DFT results

DFT-r2SCAN run on ZrNbFe3Rh (R3m), (01-12) surface finished: surface energy per unit area = 2.5 J/m2